Calculated properties

## LiMnIrO6 (C2)
DFT-HSE06 results
computed least direct gap: 0.84 eV